Task: estimate the r2SCAN+rVV10 result for amorphous Ge23Si5Te62Se10 (remark: a learned potential made the glass).
Answer: electronic dielectric constant ε$_{el}$ 12.8 and ε$_{static}$ 19.8

Q: What does r2SCAN+rVV10 give for glassy GeSbTeSe (atomic ratio Ge:Sb:Te:Se = 10:11:12:67) (remark: a learned potential made the glass)?
A: The constant-volume specific heat (harmonic approximation, 100 K) is 0.206 J/(g K), the constant-volume specific heat (harmonic approximation, 150 K) is 0.240 J/(g K), the constant-volume specific heat (harmonic approximation, 200 K) is 0.255 J/(g K), the constant-volume specific heat (harmonic approximation, 250 K) is 0.264 J/(g K), the constant-volume specific heat (harmonic approximation, 300 K) is 0.269 J/(g K) and the constant-volume specific heat (harmonic approximation, 400 K) is 0.274 J/(g K).

Task: estimate the r2SCAN result for amorphous Fe66Co20Y14 (remark: a learned potential made the glass).
Answer: constant-volume specific heat (harmonic approximation, 100 K) 0.239 J/(g K), constant-volume specific heat (harmonic approximation, 150 K) 0.313 J/(g K), constant-volume specific heat (harmonic approximation, 200 K) 0.349 J/(g K), constant-volume specific heat (harmonic approximation, 250 K) 0.369 J/(g K), constant-volume specific heat (harmonic approximation, 300 K) 0.380 J/(g K) and constant-volume specific heat (harmonic approximation, 400 K) 0.392 J/(g K)

Task: estimate the r2SCAN+rVV10 result for amorphous Nb34Zr30Y20Sc16 oxide (remark: a learned potential made the glass).
Answer: electronic dielectric constant ε$_{el}$ 4.59 and ε$_{static}$ 23.0